Calculated properties

According to r2SCAN+rVV10, AsKO₆Te (P312, #149) has a total magnetic moment per atom of 0.0 μB per atom.
At the r²SCAN level, Au₂GeS₄Zn (I4̄, #82) shows a calculated E_gap of 1.0 eV.
According to r2SCAN+U, Cr₂O₄Si (Fddd, #70) has a total magnetic moment per atom of 0.0 μB per atom.
At the HSE06 level, F₂₀In₃N₂O₂Sc₃ (P1, #1) shows a calculated smallest direct gap of 5.43 eV.